At the ωB97M-V/SMD//B3LYP-D4 level, the Hf–O bond-breaking reaction between HF₂⁻ and Hf(OSiH₃)₂(OH)-OSiH₃ (hafnium silicate in the cluster approximation) under aqueous conditions (3 additional explicit waters, etchant concentration 1 mol/L, via initial coordination of the entering group to the metal) (remark: this method missed its lab check; the metal has fewer neighbors than in many solids, so may react far more easily than its film; the metal may hold too few waters; ωB97M-V's barriers on metals are below measured ones; forms with a further bridge, which can be much lower, were left out) shows a Gibbs energy of activation at 25 °C taken as the largest increase from the reactants or any preceding minimum of 63.9 kJ/mol and a common logarithm of the transition-state theory (TST) rate per bond per second in 1 molar etchant at 25 °C of 1.6.

At the r²SCAN level, an O atom (bonded to 4 In; to 3 In without the defect; 2.40 Å from the defect) at interstitial H (charge -1; as H on metal; nearest metals In at 1.8 Å, In at 2.0 Å, In at 2.1 Å, Ga at 3.2 Å and In at 3.5 Å) in amorphous In-Ga-O with In:Ga = 2:1 (remark: such values missed their lab check; a learned potential made the glass; usually not the lowest form at this charge) shows an oxygen-17 quadrupolar coupling C_Q of 2.01 MHz and a quadrupolar asymmetry parameter η_Q of 0.40.

According to r²SCAN-D4/SMD//B3LYP-D4 with 12 explicit outer waters, the reaction [VO₂(C₃H₄O₄)(H₂O)₃]⁺ + C₃H₄O₄ ⇌ [VO(C₃H₃O₄)(C₃H₄O₄)(OH)]⁺ + 3 H₂O in water (ligand, in any protonation state: malonate) (remark: not checked against measurements, and ωB97M-V/SMD's mean absolute error on binding constants is 2.5 log units; a species often fell apart among outer waters) has a log K at 25 °C of 3.3.

At the PW6B95-D3(BJ)//ωB97X-D3(BJ) level, the metathesis reaction ReF₆ + BH₃ → ReHF₅ + BH₂F in the gas phase (remark: not checked against measurements; strong spin-orbit coupling is left out) shows a transition-state enthalpy at 298 K relative to the separated reactants, doublet path, step 1 of 2 of 23.2 kJ/mol.

According to PBEsol on r²SCAN geometries, Os diffusion by exchange with a vacancy in ScAl (Pm3̄m) (replacing aluminum, with an aluminum-site vacancy as its partner) (remark: not checked against measurements) has a vacancy–solute binding energy, positive for attraction of 0.16 eV.

According to rev-vdW-DF2, the reaction MoF6(g) + 14 SiHCl3(g) → MoSi2(s) + 21/2 SiCl4(g) + 3/2 SiF4(g) + 7 H2(g) (remark: this method missed its lab check, putting depositions too far uphill) has a reaction energy (electronic) of -7.38 eV, a thermodynamic driving force as ΔG of reaction at 200 °C, each gas at 1 bar of -8.62 eV, a thermodynamic driving force as ΔG of reaction at 300 °C, each gas at 1 bar of -8.82 eV and a thermodynamic driving force as ΔG of reaction at 400 °C, each gas at 1 bar of -9.03 eV.

At the PBEsol on HSE06 geometries level, the B_Ga-Mg_Ga associate in GaN (charge 0, spin 1/2, about C1 symmetry, nucleus: Ga with 4 N at 1.93 to 1.96 Å, 3.5 Å from the atom with the most spin) shows a nuclear quadrupole coupling constant (NQCC) of gallium-69 of 3.43 MHz and an atomic spin population (Voronoi partitioning) of -0.001 electrons.

At the r²SCAN on r²SCAN+rVV10 geometries level, an O atom (bonded to C, and to 2 La of the surface) of intact adsorbed HCOOH on unfunctionalized (0001) face of hexagonal La₂O₃ (surface coverage 0.83 nm⁻²) (remark: at best metastable, as a reacted form is lower; a bond of the surface opens; a little less sure, as it converged slowly) shows a Bader charge on O in the core-hole state, including the charge of the hole of -0.76 e and an adsorbate Bader electron gain in the core-hole state (overstates charge transfer) of 0.31.